## V2CuAl (space group P4/mmm)
HISS results
volume per atom: 13 Å³ per atom

## Zr2PdN (space group R-3m), on the lattice of Ti2PdN
r²SCAN+rVV10 results
N(E) within ~0.2 eV of E_F: 0.496 states/eV per atom
Fermi-surface average of v_F: 4.214 10⁵ m/s

## antiperovskite Sc₃AlC
r²SCAN results
N(E) within ~0.2 eV of E_F: 0.132 states/eV per atom

## MgCd3Hg2S6 (space group P3m1), -0.8% uniaxial strain along [11-20]
HSE06 results
⟨ε_⊥⟩: 0.278 %